RbInAl2Br8 in R-3 | r2SCAN+rVV10 | electron mass (in the ab plane) 0.46 m_e | electron mass (along c) 0.70 m_e
AlPO4 in P21 | r2SCAN | field gradient Vzz (Al) 0.26 ×10²¹ V/m² | field gradient's asymmetry (Al) 0.74 | quadrupole coupling size (Al) 0.921 MHz | highest NQR line (Al) 0.254 MHz | field gradient Vzz (P) 0.44 ×10²¹ V/m² | field gradient's asymmetry (P) 0.23
Sc3Hf2Sb3 in P63/mcm | r2SCAN | electrons per atom (filled shells, Sc 3d) 2.0 | band centre from the Fermi level (filled shells, Sc 3d) -1.58 eV | electrons per atom (filled shells, Hf 5d) 3.4 | band centre from the Fermi level (filled shells, Hf 5d) -2.17 eV | electrons per atom (filled shells, Sb 5s) 1.5 | band centre from the Fermi level (filled shells, Sb 5s) -10.36 eV
La2CuTi3O10 in I-4m2 | r2SCAN | elastic constant (C11) 348 GPa | elastic constant (C12) 92.7 GPa | elastic constant (C13) 104 GPa | elastic constant (C33) 144 GPa | elastic constant (C44) 64.2 GPa | elastic constant (C66) 104 GPa